Simulation summary

| Crystal | Symmetry | Functional | net magnetization [μB/atom] |
|---|---|---|---|
| chalcopyrite In$_{0.5}$Al$_{0.5}$As | - | HSE06 | 0.00 |
| SrCu$_2$GeSe$_4$ | Ama2 | r2SCAN | 0.00 |
| half-Heusler ScNiSb | F-43m | r2SCAN | 0.00 |
| Zr$_4$TiTe$_4$ | I4/m | LDA | 0.00 |
| Li$_2$RuSi | I4/mmm | PBEsol | 0.00 |
| α-SnWO$_4$ | - | r2SCAN | 0.00 |
| Pt$_4$B | R3c | r2SCAN | 0.00 |
| KAlS$_2$ | I$\bar{4}$2d | r2SCAN | 0.00 |